DFT results

compound & space group & theory & remark & BaNiO3–BaPdO3 mixing energy (P63/mmc endmembers as reference) [meV/atom] \\
\hline
Ba2NiO6Pd & P-3m1, No. 164 & PBEsol & doubtful: the cell and its end members may not have kept one structure & -0.031 \\